Calculated properties

N2 O1 Ti2 in Cmc2₁, #36 by SevenNet-l3i5+D3(BJ) (machine-learned potential) => volume 16.3 Å³/atom
Pt1 S2 in P3̄m1, #164, (0001)-plane biaxial strain: -1% by MACE-MPA-0+D3(BJ) (machine-learned potential) (remark: doubtful: it relaxed to a cell whose proportions differ from the given one's by over 8%) => ΔE vs. the undeformed cell 2.257 meV per atom, average in-plane stress (tensile positive) -1.902 GPa
Nb1 O4 Y1 in P2₁, #4, +2.25% uniaxial deformation along [001] by r2SCAN meta-GGA => hole eff. mass (directional harmonic avg.) 1.824 m0
C1 Hf1 Sn1 W1 in R3m, #160 by MACE-MPA-0 (machine-learned potential) => volume 16.0 Å³/atom
LaGdO3 in P3m1, +2% biaxial strain in the (0001) plane by HSE06 hybrid DFT => magnetic moment per atom 1.40 μB per atom
Mo1 N2 Zr1 in P6̄m2, #187 by MACE-MPA-0 (machine-learned potential) (remark: doubtful: it relaxed to a cell whose proportions differ from the given one's by over 8%) => minimum optical phonon frequency ω_min at the Γ point (imaginary modes negative) -87.67 1/cm
S2 W1, atomically thin sheet, under an in-plane biaxial strain of +3% by Stillinger-Weber (force field) => ΔE vs. the undeformed cell 23.10 meV per atom, mean in-plane stress (σxx + σyy)/2 (negative in compression) 4.077 N/m
Sn2GeSeTe2 in P-3m1, +1.6% biaxial strain in the (0001) plane, other dimensions held by DFT (PBEsol) => mean nearest-neighbor separation 3.007 angstrom, shortest Ge–neighbor distance in the first coordination shell 3.002 angstrom, d_max from Ge to its first coordination shell 3.002 angstrom
Cd4 S2 Se1 Te1 in Pm, #6, pressurized to 1.5 GPa by PET-OMAD-S (machine-learned potential) => volume 27.0 Å³/atom
hcp Ru in P6₃/mmc, #194, [0001], [11̄00] shear strain component = +3.38% by MACE-MPA-0 (machine-learned potential) (remark: without LO-TO splitting) => top zone-centre optical mode 211 1/cm
Cd1 Te4 Zn3 in Cm, #8, (001)-plane biaxial strain: -0.75% by RPBE => volume 31.9 Å³/atom
A-type Lu₂O₃ by GW (G0W0@PBE) (remark: doubtful: the result may have an error that comes from the set-up or the analysis) => theoretical band-gap energy 4.20 eV [observed: Lu2O3 (cubic, Ia-3): band gap = 5.8 eV]
Ge1 Si5 in P3m1, #156, pressurized to 1 GPa by Tersoff (force field) => volume 20.2 Å³/atom
Cl6 Pb1 Si1 in C2, #5, +2.4% uniaxial deformation along [100] by PBE+D3(BJ) => conduction-band effective mass 1.80 m0
Ga3BAs3Sb in Cm by PET-OMat-S+D3(BJ) (machine-learned potential) (remark: without LO-TO splitting) => top zone-centre optical mode 547 1/cm
Al1 As2 Cl2 Nb1 in P2/m, #10 by r²SCAN+D3(BJ) => average Cl-site bond length (3 nearest neighbors) 2.549 angstrom